Computed values

With r²SCAN with half a core hole, we obtain for an O atom (neighbours Ga at 1.83 Å (which has 4 O), Zn at 1.90 Å (4 O), Zn at 1.96 Å (5 O)) in amorphous gallium-zinc oxide (1:2 Ga:Zn) (no defects, quench #3, broadening = 1 eV, energy calibrated to expt. ZnO peak) (remark: not checked against measurements; a learned potential made the glass) an oxygen K-edge photoabsorption cross section at peak 1 of 2 of 1.39 Mb and an O K-edge XAS peak cross-section (peak 2 of 2) of 0.65 Mb.
Calculations on a SnSSe (S-Sn-Se from the bottom) on ZrS2 bilayer in AbC BcA stacking (stacking written from the bottom layer up, anion sites capitalized, lattice mismatch fully accommodated by strain) with HSE06-D3(BJ) on r²SCAN+rVV10 geometries (remark: not checked against measurements; sensitive to the layer spacing, which this method didn't relax) yield an E_rel (reference: AbC AbC stacking) of 22.85 meV per unit cell.
Calculations on an ordered alloy with antimony at a site fraction x = 1/16 on the ruthenium sublattice of Ru in P63/mmc (modeled as electrically neutral Ru15Sb in a P-6m2 cell) with GGA-PBEsol yield a mean a-axis lattice parameter in terms of the host cell of 2.712 Å and a c_avg (host-cell basis) of 4.299 Å.
Calculations on polar orthorhombic (Pca21) Hf0.5Zr0.5O2 with Y on 6.25% of the cation sites and Ta on 6.25% of the cation sites ((001) film at +2% biaxial strain, one quasi-random Hf14Zr14Y2Ta2O64 cell, uniform polarization reversal with oxygen crossing the cation planes, through Pbcm) with r²SCAN (remark: not checked against measurements) yield a ferroelectric switching energy barrier of 172.7 meV per formula unit, an E_reversed − E_initial (dopants fixed in place) of 0.6 meV per formula unit and a P_s = ΔP/2 along the c axis of 73.7 μC cm⁻².
Calculations on a single Ni adatom at a close-packed step of Rh(100) with GGA-PBEsol yield a closest Rh contact distance at the base of the step of 2.42 Å, a q_Bader at the step foot of 0.16 e and an absolute value of the Hirshfeld magnetic moment at the step's foot of 0.34 Bohr magnetons.
Calculations on the band of the antisymmetric C-H stretch of CH3 bonded to Al (4 modes per cell) at the reacting site after the step Hf-O-H* + AlMe3 → Hf-O-AlMe2* + CH4 (earlier: HfCl4 binds at O-H and loses Cl as HCl, then H2O replaces the grafted group's Cl with OH, releasing HCl (three times)) on (101) surface of α-cristobalite SiO2 with 4.9 Q³ silanols/nm² (cell area 1.6 nm²) with rev-vdW-DF2 (remark: the product may have lower forms) yield a ⟨d⟩ of the stretching bonds of 1.105 Å.
With r²SCAN, we obtain for an O atom (bonded to 4 In; 3.63 Å from the defect) at an O vacancy (charge +2; the missing O was bonded to 3 In; nearest metals In at 2.0 Å, In at 2.1 Å, In at 2.2 Å, In at 3.4 Å and In at 3.6 Å) in amorphous In2O3 (remark: such values missed their lab check; a learned potential made the glass) a ¹⁷O C_Q of -1.53 MHz and an EFG asymmetry parameter η of 0.11.
Calculations on the reaction H2O(g) → OH* + H* (dissociative adsorption; OH goes to the Ga atom and H to the Sb atom) at two bonded surface atoms (bare Ga and bare Sb) on clean GaSb (110) (1.58 nm² surface cell) with r²SCAN+rVV10 yield a q_B(reacting Sb, TS) of -0.19 e, a q_B(reacting Ga, TS) of 0.77 e, a q_B(reacting O, TS) of -1.16 e and a q_B(reacting H, TS) of 0.01 e.
With RPBE//rev-vdW-DF2, we obtain for the reaction Cu(dmap)2* → Cu(CH3N(CH3)CH2CH(CH2)O)(dmap)* + H* on Al-terminated θ-CuAl2(001) precovered with 2.7 C2H5 per nm² (1.83 nm² cell, dmap: 1-dimethylamino-2-propoxide) (remark: the surface itself rearranges) a TS energy vs. gas-phase reactant of 0.02 eV and a coverage-induced shift of the transition-state energy from its clean-surface value, both relative to the gas phase of 0.88 eV.
Calculations on the reaction SiHCl3* → SiHCl2* + Cl* on Ni-terminated δ-Ni2Si(100) (axes b < a < c) precovered with 5.7 Cl per nm² (surface cell area 1.05 nm²) with optB88-vdW//rev-vdW-DF2 (remark: not checked against measurements; the layer rearranges into a higher form than its reference, and a lower one may exist) yield a reaction energy with each species adsorbed separately of -0.33 eV.
With GGA-PBEsol, we obtain for the band of the O-H stretch of weakly hydrogen-bonded OH bonded to two Zn (one mode per cell) at the reacting site after the step O-H* + HfCl4 → O-HfCl3* + HCl on InGaZnO4 (amorphous, surface OH: 6.9 nm⁻²) (cell area 1.2 nm²) (remark: not checked against measurements; one small patch, and a learned potential made the glass; the product may have lower forms) an IR intensity per cell with the field normal to the surface of 81 km/mol.
With PBEsol on r²SCAN+rVV10 geometries, we obtain for rs-MgO (16-f.u. supercell, 4 Mg replaced with Zn) (one quasi-random cell, stress-free, space group Fmm2, pseudocubic axes a ≤ b ≤ c) (remark: this method missed its lab check) an electronic dielectric constant along a of 3.62, a high-frequency dielectric constant along b of 3.57 and a c-axis electronic dielectric constant of 3.57.
Calculations on an O atom (bonded to 4 In; 3.17 Å from the defect) at an O vacancy holding two H (charge +2; as one H on metal and a hydroxyl; the missing O was bonded to 3 In; nearest metals In at 2.0 Å, In at 2.1 Å, In at 2.3 Å, Zn at 3.4 Å and In at 3.6 Å) in amorphous In-Zn oxide (In:Zn = 5:1) with r²SCAN (remark: such values missed their lab check; a learned potential made the glass) yield a ¹⁷O C_Q of 1.72 MHz and an EFG asymmetry parameter η of 0.83.
With r²SCAN ΔSCF on r²SCAN+rVV10 geometries, we obtain for an I atom (bonded to 3 Ir of the surface) of reacted TiI4 (split into I3Ti (on Ir and O) and I (on Ir)) on Ir(111) surface with a 1/4 ML (2×2) oxygen overlayer in fcc hollow sites (adsorbate coverage of 0.98 per nm²) (remark: its lab check passed, but had no case like this; other products may be lower) an I 3d5/2 binding energy (referenced to the Fermi level, calibrated to one measured line) of 619.72 eV.
With optB88-vdW//rev-vdW-DF2, we obtain for the reaction of adsorbed SiH4 with adsorbed F to give adsorbed SiH3 and adsorbed HF on Mo(321) pre-covered with 10.8 F atoms per nm² (surface cell area 1.11 nm²) (remark: the same calculation in rev-vdW-DF2 missed its lab check on clean surfaces' barriers; the layer rearranges into a higher form than its reference, and a lower one may exist) an activation barrier for the back reaction starting from separately adsorbed products of 1.04 eV.
Calculations on the etch step (*Ge)GeF3 → *GeF + GeF2(g) (GeF2 leaving) on H-terminated Ge(111) (one H per surface Ge atom) (1.25 nm² surface cell) with r²SCAN+rVV10 yield an interatomic distance between the newly bonded Ge and F atoms in the product of 1.77 Å.
With PBEsol on r²SCAN+rVV10 geometries, we obtain for an M-phase (P21/c) ZrO2 (-111) film with 6 layers of metal ions and vacuum on both sides (bare, with 1 Ta-for-Zr and 1 N-for-O substitutions per 44 Å² cell in the outermost cation layer) (remark: not checked against measurements) a solution energy, taking up monoclinic TaON and giving off monoclinic ZrO2 of 0.112 eV per Ta and a change in E_vac(dopant side) − E_vac(far side) due to doping of -0.18 eV.
Calculations on a loss peak (mostly the O-H stretch of OH bonded to three La) in the infrared difference spectrum (after less before, reacting groups only, field normal to the surface, 20 cm-1 line width) of the step O-H* + HfCl4 → O-HfCl3* + HCl on hydroxylated (0001) face of La2O3 in the hexagonal phase with an areal density of 10.0 OH per nm² (cell area 1.2 nm²) with r²SCAN+rVV10 (remark: not checked against measurements; one of several forms of this termination; the product may have lower forms) yield an I_IR lost per cell (one line of equal height) of 12 km/mol.
Calculations on the reaction Ti(C6H6)2(g) + (CH3)2NNH2(g) → TiN(s) + 2 C6H6(g) + HN(CH3)2(g) + 1/2 H2(g) with optB88-vdW//rev-vdW-DF2 (remark: this method missed its lab check, putting depositions too far uphill) yield a reaction energy from total electronic energies of -4.55 eV, a Gibbs reaction energy at 200 °C, all gases at 1 bar each of -5.60 eV, a Gibbs reaction energy at 300 °C, all gases at 1 bar each of -5.79 eV and a Gibbs reaction energy at 400 °C, all gases at 1 bar each of -5.98 eV.
Calculations on a C atom (bonded to H and 2 N; C-N 1.33 to 1.34 Å) of intact adsorbed 1,2,4-triazole on monoclinic ZrO2(-111) hydroxylated to 4.5 bridged OH groups/nm² (adsorbate coverage of 0.75 per nm²) with r²SCAN on r²SCAN+rVV10 geometries yield a ground-state partial charge on C from Bader analysis of 1.10 e, a final-state Bader charge of C, including the core-hole charge of -0.18 e and an adsorbate Bader electron gain in the core-hole state (overstates charge transfer) of 0.13.
Calculations on an In atom (neighbours O at 2.07, 2.10, 2.11, 2.11 and 2.26 Å; nearest metal Ga at 2.91 Å; 2.33 Å from the defect) at an O vacancy (charge +2; the missing O was bonded to 4 In; nearest metals In at 2.3 Å, In at 2.5 Å, In at 2.6 Å, In at 2.9 Å and In at 3.2 Å) in amorphous 3:2:1 indium-gallium-zinc oxide with r²SCAN ΔSCF (remark: not checked against measurements; a learned potential made the glass; without the cell's charged background, about 0.2 eV higher per unit of positive charge) yield an E_B(In 3d) − ⟨E_B(In 3d, defect-free film)⟩ of 0.50 eV.
Calculations on CoH(PF3)3 + H2 → CoH3(PF3)3 (gas phase, oxidative addition) with ωB97M-V//ωB97X-D3(BJ) yield a transmission coefficient κ (Eckart tunneling, highest TS, 100 °C) of 1, a transmission coefficient κ (Eckart tunneling, highest TS, 200 °C) of 1, a transmission coefficient κ (Eckart tunneling, highest TS, 300 °C) of 1 and a transmission coefficient κ (Eckart tunneling, highest TS, 400 °C) of 1.
Calculations on an In atom (bonded to 5 O; 2.72 Å from the defect) at an O vacancy (charge 0; the missing O was bonded to 4 In; nearest metals In at 1.8 Å, In at 2.1 Å, In at 2.3 Å, In at 2.7 Å and Ga at 3.7 Å) in amorphous indium-gallium oxide (2:1 In:Ga) with r²SCAN (remark: not checked against measurements; a learned potential made the glass; with the core hole its sign may differ) yield an initial-state contribution to the In 1s binding energy shift from the average over In atoms in the defect-free film of 0.39 eV and an initial-state contribution to the In 1s binding energy shift, referenced to the same atom with no defect present of -0.08 eV.
Calculations on wurtzite AlN with Ca on 12.5% of the cation sites and Sn on 12.5% of the cation sites (stress-free, one quasi-random Al36Ca6Sn6N48 cell, uniform polarization reversal through the layered hexagonal structure) with HSE06 on r²SCAN+rVV10 geometries (remark: not checked against measurements) yield a ferroelectric switching energy barrier of 242.5 meV per formula unit.
Calculations on O on S's site next to O on S's site in 2H-MoS2 in P63/mmc (2H polytype, at the measured lattice, charge 0, D3h symmetry) with RPBE yield a d_avg(O–Mo) for the second of two defect O atoms (3 Mo neighbors) of 2.077 Å and a ⟨d(O–Mo)⟩ over 3 Mo neighbors of one of the defect's two O atoms of 2.076 Å.
Calculations on the reaction of H3PO4 with Sn(OH)F2–OSn(OH)3 (model compound for SnO2) that cleaves the Sn–O linkage in aqueous solution (3 additional explicit water molecules, 1 M etchant, pathway in which the metal first binds the incoming group) with r²SCAN-D4/SMD//B3LYP-D4 (remark: this method missed its lab check; includes the metal's uptake of water; the metal may hold too few waters; forms with a further bridge, which can be much lower, were left out) yield a ΔG of the reactant complex vs. separated reactants (25 °C) of -133.3 kJ/mol, a ΔG of TS1 for Sn-O bond formation at 25 °C with respect to the separate reactants of -118.3 kJ/mol, a Gibbs free energy change from the separated reactants to the bond-intact intermediate bearing a new non-water ligand on the metal center at 25 °C of -165.5 kJ/mol and a relative free energy of the product complex (PC) at 25 °C, with the sum of the isolated reactants set to zero of -152.2 kJ/mol.
Calculations on a defect pair of fluorine in an interstitial position and a niobium dopant on a hafnium site in baddeleyite-type HfO2 (charge +1, spin 1/2, about C1 symmetry, nucleus: O with 3 Hf at 2.06 to 2.15 Å and 1 O at 2.23 Å, 2.23 Å from the atom with the most spin) with r²SCAN on HSE06 geometries (remark: in a test radical the isotropic part was over 25% off the all-electron value) yield an isotropic ¹⁷O HFCC of -57.8 MHz and an anisotropic ¹⁷O hyperfine coupling constant b (A∥ = a + 2b) of -34.5 MHz.
With PW6B95-D3(BJ)//ωB97X-D3(BJ), we obtain for the gas-phase protolysis MoO2(acac)2 + N2H4 → MoO2(NH2NH)(acac) + Hacac (Hacac: acetylacetone (enol), acac: acetylacetonate) (remark: the same calculation in ωB97M-V missed its lab check on activation energies; the saddle lies below the separated products) a ΔH‡(298 K) relative to separated reactants on the singlet surface of 10.6 kJ/mol.
Calculations on P on C's site next to interstitial H in 4H-SiC in P63mc (on the quasi-cubic site of C, net spin 1 μB at charge +1 and 0 μB at charge 0, in a metastable form at charge +1) with r²SCAN (remark: one charge is never the lowest (negative U); such values missed their lab check) yield an E(q = +1, R_eq of q = 0) − E(q = +1, R_eq of q = +1) of 0.31 eV, a Huang–Rhys S of the final charge state +1 after a vertical transition at the geometry of charge state 0 of 4.6, an effective vibrational energy ħΩ of the charge +1 state along the +1/0 configuration coordinate of 56 meV, an E(q = 0, R_eq of q = +1) − E(q = 0, R_eq of q = 0) of 0.56 eV, a Huang–Rhys S of the final charge state 0 after a vertical transition at the geometry of charge state +1 of 6.9 and an effective vibrational energy ħΩ of the charge 0 state along the +1/0 configuration coordinate of 77 meV.
With transition-state theory on rev-vdW-DF2//r²SCAN+rVV10, we obtain for the reaction C2H5* + H* → C2H6(g) (recombinative desorption) at two bonded surface atoms (Ga-C2H5 and As-H) on otherwise clean GaAs(110) surface (1.35 nm² surface cell) (remark: r2SCAN+rVV10 missed its lab check on barriers; a higher saddle may lie on the way) a base-10 logarithm of the barrier-crossing rate constant in s⁻¹ at 400 °C of 2.9, a base-10 logarithm of the barrier-crossing rate constant in s⁻¹ at 550 °C of 4.8 and a base-10 logarithm of the barrier-crossing rate constant in s⁻¹ at 700 °C of 6.1.
With r²SCAN+rVV10, we obtain for the etch step (*GeCl)(*Si)2SiCl + H(g) → Si-H-Si, with the radical bridging the two atoms whose bond has parted (H• breaking the Si-Si back bond) on Si0.5Ge0.5(100) 2×1 with a single Cl bonded to each dimer atom (site Si initially bonded to Cl (2.05 Å), Si (2.35 Å), Si (2.36 Å) and Ge (2.47 Å), 1.22 nm² cell) (remark: one random arrangement of the alloy) a zero-point vibrational energy correction to the adsorption energy before reaction of 0.03 eV.
With ωB97X-D3(BJ), we obtain for the gas-phase oxidative addition NbCp(CO)3 + SiH2Cl2 → NbH(SiHCl2)Cp(CO)3 a Hirshfeld (stockholder) charge of niobium in the product of 0.30 e.